Computed values

## double perovskite Ba2O6UZn
DD-RSH-CAM results
calculated largest gap near EF: 5.301 eV
calculated energy gap between occupied and unoccupied states: 5.301 eV

## AgAuBInSe4 (I-4)
r2SCAN meta-GGA results
remark: doubtful: the cell and its end members may not have kept one structure
excess enthalpy over a mechanical mixture of I-4 Ag2InBSe4 and I-4 Au2InBSe4: -1.802 meV per atom